DFT results

1. O-site Cl dopant in low-density a-InGaZnO₄ (5.53 g/cc), mean over sites: HSE06 (relaxed in HSE06) (remark: a learned potential made the glass; not checked against measurements; the sites that gave a value needn't be typical) reaction energy of filling the O vacancy (negative if favourable) (from ½Cl2, charge 0 when empty and +1 when filled, Fermi level at the conduction band minimum) -1.58 eV, reaction energy of filling the O vacancy (negative if favourable) (from ½Cl2, charge +2 when empty and +1 when filled, Fermi level at the conduction band minimum) -1.88 eV
2. nitrogen substituting for oxygen in amorphous gallium zinc oxide with Ga:Zn = 1:5, at an O site originally bonded to Ga at 1.82 Å, Zn at 1.96 Å, Zn at 2.02 Å, Zn at 2.38 Å: r²SCAN (remark: a learned potential made the glass; not checked against measurements, and a related check on crystals missed; one site in one model) reaction energy of filling the O vacancy (negative if favourable) (from ½N2, charge 0 when empty and -1 when filled, Fermi level at the conduction band minimum) 0.18 eV, reaction energy of filling the O vacancy (negative if favourable) (from ½N2, charge +2 when empty and -1 when filled, Fermi level at the conduction band minimum) -0.81 eV